Calculated properties

BeCaO4 (P21/c) by HSE06@PBE => calculated band gap 4.44 eV